Simulation summary

Formula, Symmetry, System, Theory, Remark, Result, experiment
double perovskite LiLa2ReO6, -, -, r2SCAN+rVV10, -, maximum local moment m_max 0.84 μ_B; spontaneous magnetization 0.00 T; ferromagnetic stabilization energy relative to the lowest competing magnetic order -4 meV per magnetic atom, -
AgNbO3, "Cmcm, orthorhombic", -, r2SCAN+rVV10, -, density ρ 6.89 g/cm3; signed distance to the hull of all other phases (positive above) 8 meV/atom; atomization energy per atom 5.81 eV/atom, AgNbO3 (phase not stated): density 6.8 g/cm³ (theoretical (X-ray) density)
La2Ga4O9, Pbam, (201) surface, DFT (r2SCAN), -, VBM depth below vacuum 6.0 eV, -
Mg3Se2S, "Cc, monoclinic", -, DFT (r2SCAN), -, compression modulus 53 GPa, -
IrSbSe4, "P2_1/m, monoclinic", -, r2SCAN+rVV10, -, density ρ 6.74 g/cm3; signed distance to the hull of all other phases (positive above) 174 meV/atom; atomization energy per atom 3.69 eV/atom; density of states at the Fermi level 0.29 per eV per atom, -
Ti2AlSi3, Amm2, -, "RPA on RPBE's orbitals, for r2SCAN+rVV10's lowest face", -, E_surf (RPA) 1.80 J/m², -
TiVN, P4/nmm, (110) surface, DFT (r2SCAN), -, workfunction 4.0 eV, -
In31ZrN32, "Pm-3m, cubic", -, DFT (r2SCAN), -, modulus of rigidity (G) 105 GPa; elastic modulus (E) 265 GPa, -
ErAgTe2(0001) surface, "P3m1, trigonal", -, DFT (r2SCAN), may be polar, surface energy γ 0.3 J/m², -
trigonal Mg3As2(20-21) surface, -, -, r2SCAN+rVV10, -, surface energy γ 0.8 J/m², -
D022 HfAl3, -, -, r2SCAN+rVV10, -, density ρ 6.36 g/cm3; signed distance to the hull of all other phases (positive above) 14 meV/atom; atomization energy per atom 4.90 eV/atom; density of states at the Fermi level 0.29 per eV per atom, -
B3 BeS, -, -, r2SCAN+rVV10, -, computed band gap 3.5 eV, band gap 5.5 eV
Cu2Al2SeS3(0 0 1) surface, "C2, monoclinic", -, "HSE06, as a correction to r2SCAN", from the mean of two faces 0.4 eV apart, "EA (HSE06) 3.38 eV; IP (HSE06, most stable facet) 6.24 eV", -
ScNi2Ge3(1 1 6) surface, "I4/mmm, tetragonal", no spin, DFT (r2SCAN), -, surface energy γ 1.3 J/m², -
Nd2Tc2O7, "Fd-3m, cubic", -, DFT (r2SCAN), -, atomic volume 13 Å³ per atom, -
Sc5Pt2Sb, "I4/mcm, tetragonal", -, DFT (r2SCAN), -, density ρ 7.25 g/cm3; signed distance to the hull of all other phases (positive above) 24 meV/atom; atomization energy per atom 5.30 eV/atom; density of states at the Fermi level 0.65 per eV per atom, -
Hf5N2, "C2/c, monoclinic", -, DFT-PBEsol, -, density ρ 13.55 g/cm3; signed distance to the hull of all other phases (positive above) 17 meV/atom; density of states at the Fermi level 0.58 per eV per atom, -
Cu5S4, "I-42m, tetragonal", -, DFT (r2SCAN), -, modulus of rigidity (G) 29 GPa; elastic modulus (E) 80 GPa, -
Na4Ge2Se5, P-1, -, r2SCAN+rVV10, -, formation energy from the elements -1.0 eV/atom, -
ZrSbSe, "Immm, orthorhombic", -, DFT (r2SCAN), -, density ρ 6.85 g/cm3; signed distance to the hull of all other phases (positive above) 31 meV/atom; atomization energy per atom 4.66 eV/atom; density of states at the Fermi level 0.17 per eV per atom, -
CdCl2, "I-42d, tetragonal", -, r2SCAN+rVV10, -, total magnetic moment per atom 0.0 Bohr magnetons per atom, -
Al2SiTe, I-42d, -, G0W0 with spin-orbit coupling, -, computed band gap 1.7 eV, -
CoP2, "P2_1/c, monoclinic", no spin, DFT (r2SCAN), -, atomic volume 13 Å³ per atom, -
In4AsP3(1 1 0) surface, "I-42m, tetragonal", -, the study of adsorption in HSE06+D4 (starting from r2SCAN+rVV10's structures), -, HSE06+D4 adsorption energy of oxygen -0.18 eV; HSE06+D4 adsorption energy of sulfur -1.27 eV; ΔE_O* − ΔE_S* at the HSE06-D4 level 1.093 eV, -